DFT results

At the r²SCAN+U level, AlCrSbO6 in P42nm shows a net magnetization of 0.00 μ_B/atom.